DFT results

compound; space group; case; functional; remark; result
monoclinic zirconium oxide; -; gallium at the zirconium position (Ga_Zr), charge +2, spin 3/2, about C1 symmetry, nucleus: O with 3 Zr at 2.06 to 2.14 Å, 4.72 Å from the atom with the most spin; DFT-HSE06; a lower, rearranged state exists; "isotropic ¹⁷O hyperfine coupling a -3.00 MHz; axial ¹⁷O hyperfine coupling b (A∥ = a + 2b) -3.62 MHz; quadrupole coupling eQVzz/h of ¹⁷O -0.56 MHz; field-gradient asymmetry η 0.73; net spin on the atom (in its Voronoi cell) 0.063 electrons; net s spin on the atom (in its PAW sphere) 0.002 electrons"
monoclinic hafnium dioxide; -; interstitial iridium (Ir_i), charge 0, spin 1/2, about C1 symmetry, nucleus: O with 4 Hf at 2.06 to 2.38 Å, 2.54 Å from the atom with the most spin; DFT-HSE06; this charge is never the stable one; "isotropic ¹⁷O hyperfine coupling a -9.04 MHz; axial ¹⁷O hyperfine coupling b (A∥ = a + 2b) -2.53 MHz; quadrupole coupling eQVzz/h of ¹⁷O -1.05 MHz; field-gradient asymmetry η 0.52; net spin on the atom (in its Voronoi cell) 0.017 electrons; net s spin on the atom (in its PAW sphere) 0.001 electrons"
α-aluminium oxide; -; gallium-calcium pair (Ga_Al–Ca_Al), charge 0, spin 1/2, about C1 symmetry, nucleus: O with 4 Al at 1.86 to 1.99 Å, 2.56 Å from the atom with the most spin; DFT-HSE06; -; "isotropic ¹⁷O hyperfine coupling a -5.36 MHz; axial ¹⁷O hyperfine coupling b (A∥ = a + 2b) -6.80 MHz; quadrupole coupling eQVzz/h of ¹⁷O 2.01 MHz; field-gradient asymmetry η 0.58; net spin on the atom (in its Voronoi cell) 0.036 electrons; net s spin on the atom (in its PAW sphere) 0.001 electrons"
ordered Hf0.5Zr0.5O2; #7; tantalum at the hafnium position (Ta_Hf), polar orthorhombic phase, Hf and Zr in alternate (001) planes, charge 0, spin 1/2, about C1 symmetry, nucleus: O with 1 Ta at 2.04 Å, 1 Zr at 2.14 Å and 1 Hf at 2.15 Å, 2.04 Å from the atom with the most spin; r2SCAN on HSE06 geometries; in a test radical the isotropic part was over 25% off the all-electron value; "isotropic ¹⁷O hyperfine coupling a 0.01 MHz; axial ¹⁷O hyperfine coupling b (A∥ = a + 2b) -3.21 MHz"